{"formula": "strontium osmium iron sulfide SrOsFeS₆", "sg": "P3̄1m", "xc": "PBEsol+DMFT", "mass enhancement of the quasiparticles": 1.328}
{"formula": "Ta₆FeC₃S₆", "sg": "C2/m", "xc": "PBEsol+DMFT", "mass enhancement of the quasiparticles": 1.181}